r2SCAN meta-GGA predicts that tetragonal Ti₃Al₅Ge₂ (No. 139) has an elastic shear modulus of 70 GPa and a Young's modulus (Y) of 174 GPa.

r2SCAN+rVV10 predicts that tetragonal Cs₂CuHgCl₆ (No. 136) has an elastic shear modulus of 14 GPa and a Young's modulus (Y) of 34 GPa.

r2SCAN meta-GGA predicts that tetragonal Zr₄InGe₇ (No. 119) has an elastic shear modulus of 75.5 GPa and a Young's modulus (Y) of 186 GPa.

r2SCAN+rVV10 predicts that tetragonal ThP₂S₆ (No. 84) has an elastic shear modulus of 12 GPa and a Young's modulus (Y) of 30 GPa.

r2SCAN+rVV10 gives hexagonal Gd₂Mn₂Cl (No. 194) an elastic shear modulus of 29.7 GPa and a Young's modulus (Y) of 74 GPa.

r2SCAN+rVV10 predicts that orthorhombic V₅As₃ (No. 62) (non-spin-polarized) has an elastic shear modulus of 57.1 GPa and a Young's modulus (Y) of 154 GPa.

r2SCAN+rVV10 predicts that bromide of Millon's base (Hg₂NBr) has an elastic shear modulus of 12 GPa and a Young's modulus (Y) of 34 GPa.

r2SCAN meta-GGA predicts that rock-salt ScN (Fm-3m) (no spin) has an elastic shear modulus of 169 GPa and a Young's modulus (Y) of 401 GPa.

r2SCAN meta-GGA predicts that Ti2TaRu4Si (P4/mmm) has an elastic shear modulus of 125 GPa and a Young's modulus (Y) of 321 GPa.

r2SCAN+rVV10 gives monoclinic RbPO₃ (rubidium metaphosphate) (No. 14) an elastic shear modulus of 16 GPa and a Young's modulus (Y) of 41 GPa.

r2SCAN meta-GGA gives cubic YCo₃B (No. 221) (non-spin-polarized) an elastic shear modulus of 92 GPa and a Young's modulus (Y) of 237 GPa.

r2SCAN+rVV10 predicts that orthorhombic KNb₃O₈ (potassium triniobate) (No. 63) has an elastic shear modulus of 28 GPa and a Young's modulus (Y) of 74 GPa.

r2SCAN meta-GGA predicts that monoclinic Ca₂Ir₂Si (No. 15) has an elastic shear modulus of 44 GPa and a Young's modulus (Y) of 115 GPa.

GGA-PBE predicts that B2 ScPt has an elastic shear modulus of 41.2 GPa and a Young's modulus (Y) of 112 GPa.

r2SCAN meta-GGA predicts that tetragonal EuRe₄B₄ (No. 86) has an elastic shear modulus of 122 GPa and a Young's modulus (Y) of 316 GPa.

GGA-PBE gives LuOs3B2 (P6/mmm) an elastic shear modulus of 131 GPa and a Young's modulus (Y) of 337 GPa.

r2SCAN meta-GGA gives tetragonal Zr₂Rh₂Sn (No. 127) an elastic shear modulus of 52 GPa and a Young's modulus (Y) of 141 GPa.

r2SCAN meta-GGA gives tetragonal LaCoGe₃ (No. 107) an elastic shear modulus of 59.4 GPa and a Young's modulus (Y) of 149 GPa.

r2SCAN meta-GGA predicts that cubic BaCe₂O₄ (No. 227) has an elastic shear modulus of 27 GPa and a Young's modulus (Y) of 75 GPa.

r2SCAN+U gives FeAl3O6 (R-3c) an elastic shear modulus of 138 GPa and a Young's modulus (Y) of 349 GPa.

r2SCAN+rVV10 predicts that orthorhombic KCuO₂ (potassium cuprate(III)) (No. 63) has an elastic shear modulus of 20 GPa and a Young's modulus (Y) of 51 GPa.

r2SCAN meta-GGA predicts that orthorhombic LuCdAl (No. 74) has an elastic shear modulus of 48 GPa and a Young's modulus (Y) of 121 GPa.

r2SCAN meta-GGA gives tetragonal LaLuIr₄P₄ (No. 99) an elastic shear modulus of 75 GPa and a Young's modulus (Y) of 200 GPa.

GGA-PBE gives cubic KMoO₃ (No. 221) an elastic shear modulus of 118 GPa and a Young's modulus (Y) of 293 GPa.

r2SCAN+rVV10 predicts that B1 barium telluride has an elastic shear modulus of 19 GPa and a Young's modulus (Y) of 47 GPa.

GGA-PBE gives Pr2Co2SiC (Immm) an elastic shear modulus of 35.8 GPa and a Young's modulus (Y) of 97 GPa.

r2SCAN meta-GGA predicts that Ruddlesden-Popper SrLa₂Al₂O₇ has an elastic shear modulus of 97.4 GPa and a Young's modulus (Y) of 247 GPa. In the lab, SrLa2Al2O7 (I4/mmm) shows a shear modulus of 100 GPa.

r2SCAN meta-GGA predicts that YZrRh2 (Fm-3m) has an elastic shear modulus of 26.3 GPa and a Young's modulus (Y) of 74 GPa.

r2SCAN meta-GGA predicts that hexagonal Sc₃MgAu₂In₃ (No. 189) (non-spin-polarized) has an elastic shear modulus of 43 GPa and a Young's modulus (Y) of 110 GPa.

GGA-PBE predicts that ZrIrGa (Pnma) has an elastic shear modulus of 36 GPa and a Young's modulus (Y) of 100 GPa.

r2SCAN meta-GGA gives hexagonal RhTl (No. 194) an elastic shear modulus of 27 GPa and a Young's modulus (Y) of 75 GPa.

r2SCAN meta-GGA gives Al2SiO5 (C2/c) an elastic shear modulus of 156.3 GPa and a Young's modulus (Y) of 389 GPa. Measurements on Al2SiO5 (sillimanite, Pnma) find a shear modulus of 92.9 GPa and a Young's modulus of 236 GPa (single crystal, isotropic average).